Simulation summary

Within r2SCAN, a neutral Fe vacancy in FeIrO4 [I41md] (24-atom cell, from the pure elements) is found to have a formation enthalpy of 5.38 eV.

A neutral Cu vacancy (V_Cu) (site 1 of 3) in Cu5Ag [P4/mmm, No. 123] (54-atom cell, Ag-rich growth conditions) was studied in HSE06 (remark: doubtful: it includes the strain energy of another functional's geometry), where its formation enthalpy equals 1.00 eV.

A neutral Cu vacancy (V_Cu) in Cu2YCaGe2 [P-3m1, No. 164] (24-atom cell, μ_i = μ_i(pure element)) was studied in vdW-DF-C09 (remark: doubtful: it includes the strain energy of another functional's geometry), where its formation enthalpy equals 0.95 eV.

Neutral Nb on the Pd site (Nb_Pd) in PdPtRhNb [I-4m2, No. 119] (32-atom cell, μ_i = μ_i(pure element)) was studied in PET-OMat-S (machine-learned potential), where its formation enthalpy equals -0.11 eV.

Neutral Pt on the Mg site (Pt_Mg) in ZnCuPtY3Mg3 [P3, No. 143] (27-atom cell, μ_i = μ_i(pure element)) was studied in WC (remark: doubtful: it includes the strain energy of another functional's geometry), where its formation enthalpy equals -1.19 eV.

A neutral Ni vacancy (V_Ni) in L21 SnNi2Nb (32-atom cell, μ_i = μ_i(pure element)) was studied in PBEsol, where its formation enthalpy equals 0.55 eV.

A neutral Al vacancy (V_Al) in Al4NiCo2Ru [P4/mmm, No. 123] (32-atom cell, μ_i = μ_i(pure element)) was studied in OFR2 (remark: doubtful: it includes the strain energy of another functional's geometry), where its formation enthalpy equals 3.55 eV.

A neutral Te-on-Bi antisite in Pt2BiTe3 [P-3m1] (36-atom cell, from the pure elements) was studied in AM05 (remark: doubtful: it includes the strain energy of another functional's geometry), where its formation enthalpy equals -0.31 eV.

Neutral Zn on the Hg site (Zn_Hg) in ZnHg2CdTe4 [P-42m, No. 111] (32-atom cell, μ_i = μ_i(pure element)) was studied in MACE-MPA-0 (machine-learned potential), where its formation enthalpy equals -0.55 eV.

Neutral Te on the Se site (Te_Se) (site 2 of 2) in a sheet of ReSeTe (36-atom cell, μ_i = μ_i(pure element)) was studied in PET-OMat-S (machine-learned potential), where its formation enthalpy equals 0.40 eV.

Within vdW-DF-cx, a neutral Sn vacancy (site 1 of 3) in Pb2Sn3HgS6 [P1] (36-atom cell, from the pure elements) (remark: doubtful: it includes the strain energy of another functional's geometry) is found to have a formation enthalpy of 1.33 eV.

Within MACE-MPA-0 (machine-learned potential), a neutral Zr vacancy (7-fold site) in Zr2NiS4 [Cm] (35-atom cell, from the pure elements) is found to have a formation enthalpy of 4.78 eV.

Within PBEsol, a neutral Al vacancy (V_Al) in HAlSO5 [C2/c, No. 15] (32-atom cell, μ_i = μ_i(pure element)) is found to have a formation enthalpy of 13.17 eV.

A neutral Au vacancy (V_Au) in Sn3AuSb2 [I4/mmm, No. 139] (30-atom cell, μ_i = μ_i(pure element)) was studied in PBEsol, where its formation enthalpy equals 0.66 eV.

A neutral C vacancy (V_C) (next to 2 C) in GeSi8C3 [Pmm2, No. 25] (48-atom cell, μ_i = μ_i(pure element)) was studied in LDA (remark: doubtful: it includes the strain energy of another functional's geometry), where its formation enthalpy equals 1.32 eV.

Neutral Bi on the Te site (Bi_Te) in Bi2La3Te [Immm, No. 71] (30-atom cell, μ_i = μ_i(pure element)) was studied in r²SCAN+SOC (remark: doubtful: it includes the strain energy of another functional's geometry), where its formation enthalpy equals 1.11 eV.

Within PET-OMat-S (machine-learned potential), neutral Mg on the Mo site (Mg_Mo) in Rh2MoMg [P4/mmm, No. 123] (32-atom cell, μ_i = μ_i(pure element)) is found to have a formation enthalpy of 0.19 eV.

Within r2SCAN, a neutral Fe vacancy (V_Fe) (site 4 of 5) in NiPtCo5Fe5 [Imm2, No. 44] (24-atom cell, μ_i = μ_i(pure element)) is found to have a formation enthalpy of 2.69 eV.

A neutral Ge vacancy (V_Ge) (next to 5 Ge, 4 Hf and 1 Ta) in TaHf2Ge6 [C222, No. 21] (36-atom cell, μ_i = μ_i(pure element)) was studied in HSE06 (remark: doubtful: it includes the strain energy of another functional's geometry), where its formation enthalpy equals 2.28 eV.

A neutral Nb vacancy (site 6 of 6) in Nb4AsP3 [Pmm2] (32-atom cell, from the pure elements) was studied in r2SCAN, where its formation enthalpy equals 4.61 eV.

Within r²SCAN+D3(BJ)-ATM, a neutral Ca vacancy (V_Ca) in SnZnCa2 [P4/mmm, No. 123] (32-atom cell, μ_i = μ_i(pure element)) is found to have a formation enthalpy of 1.80 eV.

A neutral Hf vacancy in HfTiC2 [P4/nmm] (32-atom cell, from the pure elements) was studied in r2SCAN, where its formation enthalpy equals 9.55 eV.

A neutral Se vacancy (V_Se) (next to 3 Bi) in a sheet of BiAsSe3 (45-atom cell, μ_i = μ_i(pure element)) was studied in MACE-MPA-0 (machine-learned potential), where its formation enthalpy equals 0.82 eV.

Neutral P on the Mo site (P_Mo) (next to 5 As and 3 P) in ordered MoP0.75As1.25 [Cm, No. 8] (36-atom cell, μ_i = μ_i(pure element)) was studied in HSE06 (remark: doubtful: it includes the strain energy of another functional's geometry), where its formation enthalpy equals 3.10 eV.